{"formula": "BAl₅N₅Sb", "sg": "P3m1, no. 156", "xc": "rev-vdW-DF2", "formation energy [eV/atom]": -1.01}
{"formula": "ordered Sn₀.₅Si₀.₅P", "sg": "I4̄2d, no. 122", "xc": "HSE06", "formation energy [eV/atom]": 0.07}
{"formula": "Cs2SnClBr5", "sg": "I4mm", "xc": "OFR2", "formation energy [eV/atom]": -1.55}
{"formula": "HfAgGe₂", "sg": "P4/nmm, no. 129", "xc": "HSE06", "formation energy [eV/atom]": -0.31}